{"compound": "Si-I", "system": "boron–gallium complex (BSi–GaSi), charge 0, C3v symmetry", "method": "PBEsol at r2SCAN's lattice", "remark": "the structure may be metastable in r2SCAN; the ground state's spin is unsure; the structure changed as it relaxed", "⟨d(B–Si)⟩ (defect B, 3 neighbors, 64-site cell, 1 k-point) [Å]": 2.042}
{"compound": "4H-SiC", "space_group": "P63mc", "system": "B on C's site next to Si on C's site, 4H polytype, charge +1, C1 symmetry", "method": "HSE06 at r2SCAN's lattice", "⟨d(B–Si)⟩ over 3 Si neighbors of the defect B [Å]": 1.943}